We ran r2SCAN with HSE06 band edges on N on P's site in CoP3 in Im-3 (in the growth that favours it most) and found that its formation energy E_f of the defect with charge 0 for a Fermi level at the top of the valence band is 2.71 eV. We ran r2SCAN with HSE06 band edges on a Ga vacancy in InGaN2 in Pmc21 and found that its no. of unpaired e⁻ (charge +3) is 0.00, its no. of unpaired e⁻ (charge +2) is 1 and its no. of unpaired e⁻ (charge +1) is 0.00. We ran r2SCAN+rVV10 with HSE06 band edges on a Ba antisite on the Mg site in BaMg2Bi2 in P-3m1 (in the growth environment that most promotes this defect) and found that its midgap formation energy is 1.50 eV. When an Al self-interstitial in Ba3AlF9 in Pnma is calculated with r2SCAN with HSE06 band edges (remark: further charges may be stable), the trap level Et − Ev (0/3+) is 6.33 eV, the trap depth Ec − Et (0/3+) is 2.62 eV, the trap level Et − Ev (1-/0) is 7.17 eV, the trap depth Ec − Et (1-/0) is 1.78 eV, the trap level Et − Ev (2-/1-) is 7.26 eV and the trap depth Ec − Et (2-/1-) is 1.69 eV. We ran DFT (r2SCAN) on TaMn2(10-10) surface in P63/mmc (outermost layer Mn, subsurface 2 Ta) and found that its shift of the outer Mn atoms toward the vacuum, relative to the slab midplane is 0.17 Å. When the (410) surface of AlVMoO7 in Pnma (ending in O over O and 2 O, from the bulk band edges) is calculated with hybrid DFT (HSE06), the E_vac − E_VBM is 9.03 eV. We ran hybrid DFT (HSE06) on Si on In's site next to a vacancy of In in bixbyite In2O3 in Ia-3 and found that its net spin moment at charge -2 is 0 μ_B. When calcium ferrite-type MgAl2O4(201) surface (outermost layer Al, subsurface O, from the bulk band edges) is calculated with DFT (r2SCAN), the E_vac − E_VBM is 8.09 eV. We ran DFT (r2SCAN) on CaBi2O4(001) surface in C2/m (outermost layer O, subsurface Bi, from the bulk band edges) and found that its EA is 3.61 eV. We ran hybrid DFT (HSE06) on Ag2Ga2Te3S(001) surface in C2 (outermost layer Te, subsurface Ga, from the bulk band edges) and found that its E_vac − E_VBM is 5.66 eV. We ran r2SCAN+rVV10 with HSE06 band edges on a Ge self-interstitial in GeO in Pca21 and found that its no. of unpaired e⁻ (charge +2) is 0.00, its no. of unpaired e⁻ (charge 0) is 0.00, its no. of unpaired e⁻ (charge -1) is 1 and its no. of unpaired e⁻ (charge -2) is 0.00. We ran r2SCAN+rVV10 with HSE06 band edges on Mg-site Cr in MgHgSe2 in P-4m2 (remark: further charges may be stable) and found that its PL band width W(300 K) for hole capture by the 0 state is 0.32 eV. When the (101) surface of DyCoC in P42/mmc (ending in Co over Dy) is calculated with DFT (r2SCAN), the work function is 2.93 eV. We ran r2SCAN with HSE06 band edges on Se-site I in RuMo2Se4 in P-1 (most favourable growth environment for this defect, position 2i, (x, y, z) = (0.28, 0.79, 0.78)) and found that its formation energy E_f of the defect with charge +1 for a Fermi level at the top of the valence band is 0.30 eV and its formation energy E_f of the defect with charge 0 for a Fermi level at the top of the valence band is 1.18 eV. We ran DFT (r2SCAN) on cubic Laves phase GdIr2(110) surface (outermost layer a half layer of Ir, subsurface GdIr) and found that its specific surface energy is 2.11 J/m². When Se-site F in Mg2Cd2Te3Se in C2 is calculated with hybrid DFT (HSE06), the trap level Et − Ev (1-/1+) is 1.76 eV and the trap depth Ec − Et (1-/1+) is 0.56 eV.